{"formula": "pristine (100) surface of TiN", "case": "reaction BuSH → SBu* + H* (by S-H scission, with the H going to the surface's N; BuSH = butanethiol), 1.16 nm² periodic slab model", "xc": "RPBE//r2SCAN+rVV10", "remark": "r2SCAN+rVV10 missed its lab check on barriers", "activation energy from the adsorbed state [eV]": 0.36, "transition-state energy referenced to the reactants at infinite separation [eV]": 0.54}
{"formula": "α-cristobalite SiO2(101) with 4.9 single Si-OH groups per nm²", "case": "reaction O-H* + SiMe3(OMe) + MeNH2 → O-SiMe3* + MeOH + MeNH2 (first ligand exchange), 1.63 nm² simulation cell", "xc": "RPBE//r2SCAN+rVV10", "remark": "r2SCAN+rVV10 missed its lab check on barriers; the saddle may be that of another motion", "activation barrier relative to the adsorbed state [eV]": 1.56, "apparent barrier referenced to separated reactants [eV]": 1.23, "barrier for the back reaction of the adsorbed products [eV]": 1.40, "energetic span of the reaction path, desorption included (largest rise from any state to a later one) [eV]": 1.56}
{"formula": "(010)-oriented β-Ga2O3 with a hydroxylated surface, 5.8 terminal and 5.8 bridge-bonded OH per nm²", "case": "reaction O-H* + SnI4 → O-SnI3* + HI (first ligand exchange), 1.37 nm² simulation cell", "xc": "HSE06-D3(BJ)//r2SCAN+rVV10", "remark": "r2SCAN+rVV10 missed its lab check on barriers; a higher saddle may lie on the way", "activation barrier relative to an intermediate [eV]": 1.00, "apparent barrier referenced to separated reactants [eV]": -0.74, "reverse barrier from an intermediate [eV]": 0.93, "energetic span of the reaction path, desorption included (largest rise from any state to a later one) [eV]": 1.49}
{"formula": "β-Si3N4(0001) with 6.0 NH2 and 6.0 NH per nm²", "case": "reaction Hf-N-H* + AlCl3 → Hf-N-AlCl2* + HCl (next cycle's ligand exchange; following N-H* + HfCl4 → N-HfCl3* + HCl and then N-HfCl3* + NH3 → N-HfCl2(NH2)* + HCl and then N-HfCl2(NH2)* + NH3 → N-HfCl(NH2)2* + HCl and then N-HfCl(NH2)2* + NH3 → N-Hf(NH2)3* + HCl; the grafted Hf is bonded to one N and two NH2 of the surface), 1.50 nm² cell", "xc": "rev-vdW-DF2//r2SCAN+rVV10", "remark": "r2SCAN+rVV10 missed its lab check on barriers; the saddle may be that of another motion", "activation barrier relative to the adsorbed state [eV]": 1.11, "apparent barrier referenced to separated reactants [eV]": -1.79, "reverse barrier from an intermediate [eV]": 0.52, "energetic span of the reaction path, desorption included (largest rise from any state to a later one) [eV]": 1.51}
{"formula": "Si(111) with every top Si atom bearing a single F", "case": "etch step (*Si)2SiF2 + HF(g) → (*Si)SiF3 + *SiH (HF breaking the Si-Si back bond; once the site has reacted with 1 F2), in-plane supercell area: 1.15 nm2", "xc": "RPBE//r2SCAN+rVV10", "remark": "r2SCAN+rVV10 missed its lab check on barriers; an adsorbed atom starts beneath the surface", "activation barrier relative to the adsorbed state [eV]": 1.44, "energy of the TS referenced to the separated reactants [eV]": 1.54, "effective activation energy Ea,eff (largest uphill climb from any state to a later one) [eV]": 1.54}
{"formula": "otherwise clean silicon (001)-(2×1) surface", "case": "reaction H* + H* → H2(g) (recombinative desorption) at facing atoms of two dimer rows (Si-H and Ge-H), 2.36 nm² simulation cell", "xc": "RPBE//r2SCAN+rVV10", "remark": "r2SCAN+rVV10 missed its lab check on barriers; a bare dimer is flat rather than buckled in some state; a spin crossing wasn't calculated; a state with two lone dangling bonds may have a lower, spin-polarized form", "activation energy [eV]": 2.03}
{"formula": "hydroxylated bixbyite In2O3(111) with 3.4 bridging OH/nm²", "case": "reaction O-H* + In(acac)3 → O-In(acac)2* + Hacac (first ligand exchange), 1.78 nm² simulation cell", "xc": "r2SCAN+rVV10", "remark": "this method missed its lab check on barriers; crowded by its periodic images", "activation barrier relative to the adsorbed state [eV]": 0.62, "apparent barrier referenced to separated reactants [eV]": -1.41, "barrier for the back reaction of the adsorbed products [eV]": 0.25}
{"formula": "ZrF4 (β polymorph), (100) surface", "case": "ligand transfer F* + AlCl2(CH3) → Cl* + AlFCl(CH3), which hands Cl to a top Zr atom (originally bonded to 6 F), in-plane supercell area: 1.54 nm2", "xc": "r2SCAN+rVV10", "remark": "this method missed its lab check on barriers; a higher saddle may lie on the way", "activation barrier relative to the adsorbed state [eV]": 0.02, "energy of the TS referenced to the separated reactants [eV]": -1.83, "ETS − E_products(ads) [eV]": 0.19, "effective barrier including desorption, defined as the largest rise from any state to a later state [eV]": 2.03}
{"formula": "otherwise H-terminated 4H-SiC(000-1) with bilayer steps", "case": "reaction H(g) + Cl* → HCl(g) (abstraction by a radical) at a surface Si atom at a step's edge, neighbouring Si site occupied by H, cell area 2.62 nm²", "xc": "ωB97M-V//r2SCAN+rVV10 with a CCSD(T) cluster correction", "remark": "r2SCAN+rVV10 missed its lab check on barriers", "activation barrier relative to the adsorbed state [eV]": 0.75, "apparent barrier referenced to separated reactants [eV]": 0.74, "barrier for the back reaction of the adsorbed products [eV]": 0.57, "energetic span of the reaction path, desorption included (largest rise from any state to a later one) [eV]": 0.75}
{"formula": "Cu2O(100) with 5.6 bridging OH per nm² (a model of copper's native oxide)", "case": "reaction H2 → H* + H*, 1.43 nm² cell", "xc": "r2SCAN+rVV10", "remark": "this method missed its lab check on barriers; a higher saddle may lie on the way; a lower path may exist", "activation energy from the adsorbed state [eV]": 1.32, "transition-state energy referenced to the reactants at infinite separation [eV]": 1.23}